Computed values

Ce-substituted Pbca HfO2 (antipolar orthorhombic), Ce/(all cations) = 6.25% (clamped to the polar phase's (001) plane at +1% biaxial strain, in its own lowest orientation, one quasi-random Hf30Ce2O64 cell) was studied in r²SCAN+rVV10, where its effective coordination number of Ce equals 6.8, its mean bond length of Ce equals 2.267 Å, its effective coordination number of Hf equals 6.8, its mean bond length of Hf equals 2.143 Å, its effective coordination number of O equals 3.4 and its mean bond length of O equals 2.147 Å.